Within PBEsol on r2SCAN geometries, the recoil ejection of HfF4 from the surface of reconstructed bare m-HfO$_{2}$ (001), with O swapped for 2 F at 11.4 nm⁻² (collective outward-normal kick to HfF$_{4}$ including bridging ligands, 2 Hf-O, 1 Hf-F and 4 F-Hf surface bonds, Hf 1.22 Å below the highest atom, 1.06 nm² cell, 0 K) (remark: not checked against measurements) is found to have a frozen-atom removal energy (to take neutral HfF4 far away with every atom frozen) of 12.50 eV.
Within RPBE//rev-vdW-DF2, the reaction Co(tmeda)Cl2(g) + 3 Al(C2H5)3(g) → CoAl(s) + 2 AlCl(g) + 11 C2H4(g) + 2 HCN(g) + 15/2 H2(g) (tmeda: tetramethylethylenediamine) (remark: this method missed its lab check, putting depositions too far uphill) is found to have an electronic reaction energy of 11.10 eV, a reaction free energy with each gas at 1 bar (200 °C) of -3.37 eV, a reaction free energy with each gas at 1 bar (300 °C) of -5.89 eV and a reaction free energy with each gas at 1 bar (400 °C) of -8.40 eV.
An ordered monolayer of the carboxylic acid C19H38O2 (R-COOH → RCOO* + ½ H2, R = octadecyl) on clean cobalt (0001) surface (4.76 molecules/nm², 1 per cell) was studied in rev-vdW-DF2 (remark: not checked against measurements), where its reaction energy per molecule (from the uncoated surface and the gas, negative if favourable) equals -2.48 eV, its reaction energy per area (from the uncoated surface and the gas, negative if favourable) equals -11.8 eV/nm² and its work function of the uncoated surface equals 5.23 eV.
The band of the antisymmetric Zn-O stretch of O bonded to Hf and two Zn (one mode per cell) at the reacting site after the step O-H* + O-HfCl3* → (O)2HfCl2* + HCl (earlier: HfCl4 binds at O-H and loses Cl as HCl) on amorphous InGaZnO$_{4}$ surface with 6.9 OH groups per nm² (in-plane cell area of 1.2 nm²) was studied in rev-vdW-DF2 (remark: not checked against measurements; one small patch, and a learned potential made the glass; the product may have lower forms; less sure, as it couples to atoms that were held), where its infrared intensity (per cell, field normal to the surface) equals 0.4 km/mol.